Simulation summary

Crystal; Space group; Theory; Result
Ga3ZnMg3Ge2; P-62m; r2SCAN; "elastic constant (C11) 96.3 GPa; elastic constant (C12) 58.0 GPa; elastic constant (C13) 36.8 GPa; elastic constant (C33) 131 GPa; elastic constant (C44) 11.4 GPa"
Nb4VO12; P1; r²SCAN+U; "elastic constant (C11) 169 GPa; elastic constant (C12) 56.9 GPa; elastic constant (C13) 32.6 GPa; elastic constant (C22) 184 GPa; elastic constant (C23) 55.2 GPa; elastic constant (C33) 194 GPa"
Ni3PtGa2; Cmmm; r2SCAN; "elastic constant (C11) 266 GPa; elastic constant (C12) 164 GPa; elastic constant (C13) 172 GPa; elastic constant (C22) 264 GPa; elastic constant (C23) 160 GPa; elastic constant (C33) 252 GPa"
PdCa2F6; Cmce; r2SCAN; "elastic constant (C44) 38.2 GPa; elastic constant (C55) 35.7 GPa; elastic constant (C66) 36.1 GPa"
AlIn2Sb3; I-4m2; r²SCAN+rVV10; "elastic constant (C11) 88.7 GPa; elastic constant (C12) 22.5 GPa; elastic constant (C13) 38.3 GPa; elastic constant (C33) 71.8 GPa; elastic constant (C44) 32.6 GPa; elastic constant (C66) 17.2 GPa"
Y3PdSn3; C2/m; r2SCAN; "elastic constant (C44) 51.9 GPa; elastic constant (C55) 34.9 GPa; elastic constant (C66) 40.7 GPa; elastic constant (C15) -0.9 GPa; elastic constant (C25) 3.8 GPa; elastic constant (C35) 1.7 GPa"
ScPSe3S; P-1; r²SCAN+rVV10; "elastic constant (C44) 6.2 GPa; elastic constant (C55) 10.2 GPa; elastic constant (C66) 18.8 GPa; elastic constant (C14) 1.7 GPa; elastic constant (C15) -3.9 GPa; elastic constant (C16) -17.9 GPa"
YCuSnS3; P21/m; r2SCAN; elastic constant (C46) 3.8 GPa
Mg6Y5La; Cmmm; r2SCAN; "elastic constant (C44) 39.6 GPa; elastic constant (C55) 40.0 GPa; elastic constant (C66) 8.4 GPa"
TaHf2C2; C2/c; r2SCAN; "elastic constant (C11) 434 GPa; elastic constant (C12) 99.7 GPa; elastic constant (C13) 135 GPa; elastic constant (C22) 336 GPa; elastic constant (C23) 103 GPa; elastic constant (C33) 418 GPa"
YLa3Ge2; Immm; r2SCAN; "elastic constant (C44) 26.1 GPa; elastic constant (C55) 23.9 GPa; elastic constant (C66) 37.4 GPa"
K3GeSe3; C2/m; r²SCAN+rVV10; elastic constant (C46) -1.6 GPa
NbMoAs4; Cm; r2SCAN; elastic constant (C46) 18.2 GPa
Zn3Ag4Mg; P4/mmm; r2SCAN; "elastic constant (C11) 158 GPa; elastic constant (C12) 40.3 GPa; elastic constant (C13) 92.8 GPa; elastic constant (C33) 98.8 GPa; elastic constant (C44) 63.6 GPa; elastic constant (C66) 12.2 GPa"
D024 Pd3Zr; -; r2SCAN; "elastic constant (C11) 314 GPa; elastic constant (C12) 130 GPa; elastic constant (C13) 120 GPa; elastic constant (C33) 319 GPa; elastic constant (C44) 72.5 GPa"
NiAu2(CN)8·8H2O; P-1; r²SCAN+rVV10; "elastic constant (C24) 2.3 GPa; elastic constant (C25) -1.1 GPa; elastic constant (C26) 2.3 GPa; elastic constant (C34) -1.7 GPa; elastic constant (C35) 18.6 GPa; elastic constant (C36) -0.6 GPa"